Computed values

PBE gives SnAl₂ (Immm, No. 71) (in the unit cell of GaAl₂) a density of states within about 0.2 eV of the Fermi energy of 0.417 states/eV per atom and a mean carrier speed at the Fermi energy of 14.25 10⁵ m/s.